DFT results

formula & symmetry & system & method & vacuum work function [eV] \\
\hline
Nb3Ni2Si3 & Cmcm & (010) surface, no spin & r²SCAN & 4.48 \\
Hf5Zn4 (1 1 0) surface & I4/mmm & - & r²SCAN & 4.30 \\
HfNb5C4 & C2/m & (001) surface & r²SCAN & 3.24 \\
MnCoAl2 (1 0 3) surface & P4/mmm & - & r²SCAN & 4.39 \\
ZrIr4Zn (0 0 1) surface & P4/mmm & - & r²SCAN & 4.37 \\
ZrNb3Fe8 & I-42d & (001) surface & r²SCAN & 3.98 \\
PtAuZnGa3 (1 0 3) surface & P4/nmm & - & r²SCAN & 4.24 \\
CoZn2Sn & P42/mnm & (111) surface, no spin & PBEsol & 4.14 \\
FeIr2Be (3 1 1) surface & Fm-3m & - & r²SCAN & 4.50 \\
PbZr2O2 (1 0 3) surface & I4/mmm & - & r²SCAN & 3.82 \\
ScNiAl2 & Cmcm & (010) surface, no spin & r²SCAN & 3.20 \\
SrHgSn (1 0 0) surface & F-43m & - & r2SCAN+rVV10 & 3.28 \\